[r²SCAN ΔSCF on HSE06 geometries] monoclinic HfO2(001) on amorphous SiO2, Hf atom (bonded to 6 O at 1.92 to 2.22 Å; 4.0 Å from the defect's centre; 1.7 Å into the monoclinic HfO2 from the interface) at interstitial H (charge +1; 0.5 Å into the amorphous SiO2 from the interface) in a stack (remark: atoms' shifts narrowly missed their lab check; one small model of the interface; the frozen core made Hf's shifts 21% too large in test molecules): core-level Hf 4f binding-energy shift (relative to the mean line inside the monoclinic HfO2 without the defect) = -0.01 eV